Computed values

Within PW91, the (010) surface of HfVO4 (Pc) (4.9 Å film) (remark: doubtful: it includes the strain energy of another functional's geometry) is found to have a surface energy σ of 0.8 J/m^2.
Within PET-MAD-S 1.6 (machine-learned potential), the (100) surface plane of ZrTiGeSi3 (C2) (film 4.3 angstroms in thickness) is found to have a surface energy σ of 1.3 J/m^2.
Within DFT (r2SCAN), the (11-20) surface plane of ordered AlAs0.8Sb0.2 (R3m) (film 8.2 angstroms in thickness) (remark: doubtful: it includes the strain energy of another functional's geometry) is found to have a surface energy σ of 0.8 J/m^2.
The (001) surface plane of ordered Ge0.5Si0.5O2 (P2_1) (film 14.1 angstroms in thickness) was studied in SevenNet-0 (machine-learned potential), where its surface energy σ equals 1.4 J/m^2.
The (010) surface plane of CoCuGeSi (Pmn2_1) (film 16.9 angstroms in thickness) was studied in DFT (LDA) (remark: doubtful: it includes the strain energy of another functional's geometry), where its surface energy σ equals 1.9 J/m^2.
Within PW91, the (100) surface of β-Ga2O3 (C2/m) (12.1 Å film) (remark: doubtful: it includes the strain energy of another functional's geometry) is found to have a surface energy σ of 0.6 J/m^2.
Within PET-OMAD-S (machine-learned potential), the (010) surface plane of LiB2C4 (Amm2) (film 11.8 angstroms in thickness) is found to have a surface energy σ of 3.8 J/m^2.
Within DFT-PBEsol, the (100) surface plane of barium monosilicide (Cmcm) (film 9.9 angstroms in thickness) is found to have a surface energy σ of 0.8 J/m^2.